tetragonal NiTa3 [P4/mmm] by MACE-MPA-0 (machine-learned potential) -> softest optical mode frequency at q = 0 (negative if unstable) 53.91 cm-1
orthorhombic SnSi7 [Amm2], on the lattice of GeSi7 by DFT-r2SCAN -> calculated minimum vertical band gap 0.393 eV
trigonal Zn2HgCd3Te6 [P3m1], at 0.5 GPa by Stillinger-Weber (force field) -> atomic volume 31.6 Å^3/atom
triclinic AuZrCl6 [P-1] by rVV10 -> mean density of states in a window of roughly ±0.2 eV centred on EF 0.588 states/eV per atom
rhombohedral MgK2C2O6 [R-3m] by HSE06+BSE -> lowest direct exciton binding energy 2.591 eV, BSE refractive index at 589 nm 1.663
tetragonal Mg5OSe4 [I-4m2] by r²SCAN+D3(BJ) -> conduction-band effective mass 0.22 m₀
Rb4HCl2Br [P2/m], +0.5% uniaxial strain along [100] by PET-OMAD-S (machine-learned potential) -> atomic volume 34.9 Å^3/atom
trigonal Ca2SrAs2 [P-3m1], -1.2% biaxial strain in the (0001) plane by PET-OMat-S (machine-learned potential) -> strain energy per atom 1.799 meV/atom, average in-plane stress (σxx + σyy)/2 (tensile > 0) -0.788 GPa
monoclinic GaIn2Ag3S6 [C2/m] by DFT-r2SCAN (remark: doubtful) -> hole effective mass (harmonic mean over directions) 0.748 m₀
tetragonal Zr2Hf2CN3 [P4mm] by BLYP -> calculated Eg 0.00 eV
Sc4Al3N7 [R-3m] by DD-PBE0+SOC -> calculated minimum vertical band gap 2.061 eV
RhPt2Zn [P4/mmm] by DFT-PBEsol -> mean density of states in a window of roughly ±0.2 eV centred on EF 0.788 states/eV per atom, mean Fermi speed 4.309 10⁵ m/s, G_Hill 86.93 GPa, VRH-averaged elastic modulus E 233.2 GPa, stiffness matrix element C11 313.5 GPa, stiffness matrix element C12 229.9 GPa
orthorhombic Al2Ga2As3Sb [Amm2] by PET-MAD-S 1.6 (machine-learned potential) -> G_Hill 36.25 GPa, VRH-averaged elastic modulus E 91.26 GPa, Poisson's ratio (Voigt–Reuss–Hill average) 0.259, Vickers hardness (empirical model) 5.473 GPa, longitudinal sound velocity vl (polycrystalline) 4.926 km/s, vt (polycrystal) 2.810 km/s
orthorhombic Zr3B4 [Immm] by DFT-HSE06 -> mean density of states in a window of roughly ±0.2 eV centred on EF 0.334 states/eV per atom
tetragonal Sc2CuAgSe4 [I-42m], -0.75% uniaxial strain along [001] by DFT-PBEsol -> strain energy per atom 0.090 meV/atom, longitudinal stress in uniaxial tension (+) or compression (−) -0.152 GPa
tetragonal KLi2I3 [P-4m2], at 4 GPa by DFT-r2SCAN -> cell length a 4.133 angstrom, lattice parameter c 10.34 angstrom, ρ 4.077 g/cm³, mean nearest-neighbour (NN) spacing 2.767 angstrom, ⟨dNN⟩ (K site, 8-fold coordination) 3.512 angstrom